{"formula": "monoclinic InGaZnO₄", "sg": "P2/m", "case": "O self-interstitial next to a Si-for-Ga substitution, Ga and Zn ordered in rows, charge 0, spin 1/2, about C1 symmetry, nucleus: O with 2 Ga at 1.86 to 2.10 Å and 2 Zn at 1.93 to 2.01 Å, 4.61 Å from the atom with the most spin", "xc": "DD-PBE0 on HSE06 geometries", "remark": "this charge is never the stable one", "Fermi contact hyperfine coupling a_iso of ¹⁷O [MHz]": -8.16, "¹⁷O dipolar hyperfine coupling T (A∥ = a_iso + 2T) [MHz]": -4.03, "¹⁷O nuclear quadrupole coupling e²Qq/h [MHz]": -2.09, "Voronoi atomic spin population ρ [electrons]": 0.022}
{"formula": "aqueous-phase scission of the silicon–germanium bond in SiH₂(GeH₃)-GeH₃ (a molecular model for SiGe) by HF", "case": "associative attack at 1 molar etchant, with 3 more water molecules included explicitly", "xc": "PBE0-D3(BJ)/SMD//B3LYP-D4", "remark": "this method missed its lab check; in ωB97M-V/SMD it lies below a neighboring minimum, so is no barrier from that side", "G_rel of the 1st TS (Si–F formation with 2-fold H transfer, 25 °C, separated reactants as reference) [kJ mol⁻¹]": 72.1, "ΔG(separated reactants → H-transfer TS3) at 25 °C [kJ mol⁻¹]": 89.4}